Computed values

Crystal, Space group, System, Theory, Result, measured
Ni3AuN, Pm-3m, -, DFT-PBEsol, shear modulus 69 GPa; Young's modulus 189 GPa, -
LiBiS2 (lithium bismuth sulfide), "I41/amd, tetragonal", -, r2SCAN+rVV10, energy of formation -0.85 eV per atom, -
Zr4Ti5N10 (zirconium titanium nitride), "P-1, triclinic", -, DFT-r2SCAN, net moment 0.00 μB per atom, -
Hg-Pb compound HgPb3, "Pm-3m, cubic", (100) surface plane, DFT-r2SCAN, surface energy 0.36 J/m², -
La9C48O8, "P-3m1, trigonal", -, r2SCAN+rVV10, energy of formation -0.75 eV per atom, -
GaSe (gallium selenide), "C2/m, monoclinic", -, "the study of doping limits (r2SCAN+rVV10, against HSE06's band edges)", p-type doping limit above the valence-band top -0.40 eV; n-type doping limit below the conduction-band bottom -0.09 eV; higher doping limit -0.09 eV, -
Ba4FeMo3O16 (barium iron molybdenum oxide), "P-4, tetragonal", -, r2SCAN+U, density 4.81 g/cm³; energy above competing phases 49 meV/atom, -
Ti4W6O25 (titanium tungsten oxide), "I-4, tetragonal", -, r2SCAN+U, density 6.26 g/cm³; energy above competing phases 44 meV/atom; states at Fermi level 0.06 per eV per atom, -
Ta5Si3B, "P63/mcm, hexagonal", dilute Cu impurity, DFT-r2SCAN, heat of solution of Cu 0.60 eV; heat of solution of Cu at saturation 0.79 eV; change of volume by one atom of Cu -4.0 Å³; excess of the heat at saturation over that from the element 0.19 eV, -
MgTi(BO3)2, "R-3, rhombohedral", -, DFT-r2SCAN, net moment 0.00 μB per atom, -
Zr2TaC3, Immm, -, DFT-r2SCAN, shear modulus 201 GPa; Young's modulus 482 GPa, -
WO3 (tungsten oxide), "R3, rhombohedral", -, r2SCAN+U, computed least direct gap 3.72 eV, "WO3 (P21/c): smallest direct gap 3.5 eV (direct optical gap, photoelectrochemical)"